First-principles data

compound	symmetry	case	method	E_form [eV per atom]
Li7Zn4GaN6	C222	-	r²SCAN	-0.47
tetragonal Mn₂CoSb	#129	-	r²SCAN	-0.07
monoclinic Au₆AlS₂	#11	-	r²SCAN	-0.20
monoclinic Rb₄Sn₂Te₇	#5	-	r2SCAN+rVV10	-0.74
orthorhombic Hf₄AsN₄Te	#47	-	r²SCAN	-1.55
orthorhombic ordered V₄Ge₀.₅Si₄.₅As₃	#25	-	r²SCAN	-0.42
monoclinic NaGdPd₁₄S₁₆	#5	-	r²SCAN	-0.61
La2LuThN4	P2/m	-	r²SCAN	-1.70
orthorhombic SrLaSiO₃N	#62	-	r²SCAN	-2.91
tetragonal lithium gallium disulfide (LiGaS₂)	#115	-	r2SCAN+rVV10	-1.17
CsSe3S3	P-1	-	r2SCAN+rVV10	-0.32
cubic Y₂Rh₆Si	#225	-	r²SCAN	-0.79
beta-Y2Si2O7	C2/m	-	r²SCAN	-3.50
tetragonal ScNbF₇	#102	-	BEEF-vdW	-3.47
orthorhombic Ni₁₃Pd₄PtIn₆N₄	#25	-	r²SCAN	-0.21
orthorhombic Ti₁₁RuO₂₄	#21	-	r2SCAN+U	-3.10
monoclinic beryllium diphosphide (BeP₂)	#15	-	r2SCAN+rVV10	-0.40
triclinic Ag₇CdZnGa₇Te₄S₁₂	#1	non-spin-polarized	r²SCAN	-0.56
orthorhombic lanthanum nickel dicarbide (LaNiC₂)	#38	-	optB86b-vdW	-0.32
orthorhombic Y₂PdSe	#63	-	r²SCAN	-1.47
PaCo2Zn	P63/mmc	-	r²SCAN	-0.16
Cd3TeSeS	P3m1	-	r2SCAN+rVV10	-0.64
orthorhombic TcAs₂	#58	-	optB88-vdW	-0.16
rhombohedral TlCu₇Al₆O₁₄	#148	-	r²SCAN	-2.00